Q: What does PBEsol on HSE06 bands + SOC give for B2NP (I-42d) ((110) biaxial strain, ε = +0.5%) (remark: doubtful)?
A: The orientation-averaged mobility of holes at 300 K is 102.3 cm² V⁻¹ s⁻¹.

Task: estimate the PBEsol on HSE06 bands + SOC result for B2AsSb (P-4m2) ((001) biaxial strain, ε = +2.4%).
Answer: orientation-averaged mobility of holes at 300 K 4721 cm² V⁻¹ s⁻¹, 300 K average hole mobility in the plane of the applied strain 4448 cm² V⁻¹ s⁻¹ and μ_p normal to the strained plane at 300 K 5269 cm² V⁻¹ s⁻¹

Q: What does PBEsol on HSE06 bands + SOC give for B2PSb (R3m) ((0001) biaxial strain, ε = +1%) (remark: doubtful)?
A: The orientation-averaged mobility of holes at 300 K is 2317 cm² V⁻¹ s⁻¹, the 300 K average hole mobility in the plane of the applied strain is 2988 cm² V⁻¹ s⁻¹ and the μ_p normal to the strained plane at 300 K is 976.4 cm² V⁻¹ s⁻¹.

Q: What does PBEsol on HSE06 bands + SOC give for BN (F-43m) (-2% uniaxial strain along [110]) (remark: doubtful)?
A: The orientation-averaged mobility of holes at 300 K is 697.1 cm² V⁻¹ s⁻¹, the hole mobility parallel to the applied stress at 300 K is 1275 cm² V⁻¹ s⁻¹ and the average hole mobility perpendicular to the stress at 300 K is 408.0 cm² V⁻¹ s⁻¹.
Experiment gives BN (cubic, F-43m) a hole mobility of 500 cm²/(V s) (5e+18 carriers per cm³, Hall mobility, p-type).